DFT results

| compound | symmetry | case | theory | remark | result |
|---|---|---|---|---|---|
| HfV$_{2}$MoN$_{2}$ | Imm2, no. 44 | - | r²SCAN+rVV10 | doubtful: it includes the strain energy of another functional's geometry | E$_{form}$ -0.91 eV per atom |
| HfFeIr2Co2Al2 | P-4m2 | - | HSE06 | - | magnetic moment per atom 0.75 μB per atom |
| Cu2AlInBr8 | C2 | 2 + 2 superlattice | HSE06 | - | theoretical density 3.736 g/cm³; average nearest-neighbor distance ⟨d$_{NN}$⟩ 2.413 Å; a 8.663 Å; b-axis length 10.73 Å; unit-cell parameter c 17.37 Å; conventional unit-cell parameter β 90.12 degrees |
| Nb$_{2}$Mo$_{2}$C$_{3}$ | R3m, no. 160 | 4 + 4 superlattice | LDA | - | density of states within about 0.4 eV of the Fermi energy 0.410 states/eV per atom |